First-principles data

m-zirconium dioxide, Ga atom occupying a Zr lattice site (Ga(Zr)), charge +2, spin 3/2, about C1 symmetry, nucleus: Zr with 7 O at 2.02 to 2.29 Å, 2.29 Å from the atom with the most spin
functional: r²SCAN on HSE06 geometries
remark: a lower, rearranged state exists; the isotropic part is numerically unsure by about 3 MHz; the isotropic part lacks core polarization; in a test radical the isotropic part was over 25% off the all-electron value
isotropic ⁹¹Zr hyperfine coupling a: 5.72 MHz

HfZrO4 [Pc], F on O's site next to Ti on Hf's site, polar orthorhombic phase, Hf and Zr in alternate (001) planes, charge +2, spin 1/2, on the O site with 1 Hf and 2 Zr at a mean 2.11 Å, about C1 symmetry, nucleus: Zr with 7 O at 2.02 to 2.36 Å, 2.36 Å from the atom with the most spin
functional: r²SCAN on HSE06 geometries
remark: hardly checked against measurements for such a metal; the isotropic part is numerically unsure by about 3 MHz; the isotropic part lacks core polarization; in a test radical the isotropic part was over 25% off the all-electron value
isotropic ⁹¹Zr hyperfine coupling a: 3.16 MHz